Simulation summary

Formula & System & Method & Remark & d_min(Ti–N) [angstrom] & Longest Ti–N bond length [angstrom] & r(Ti_ads–P_surf) [angstrom] & Perpendicular height above the outermost heavy atom of the adsorbate-free substrate [angstrom] \\
\hline
pristine InP (110) facet & Ti atom (in C6H18N3Ti; bonded to 3 N, and to P of the surface) of the adsorbed product of the step Ti(NMe2)4 → Ti(NMe2)3* + NMe2*, adsorbate coverage of 0.68 per nm² & r²SCAN+rVV10 & the product may have lower forms & 1.86 & 2.09 & 2.49 & 1.7 \\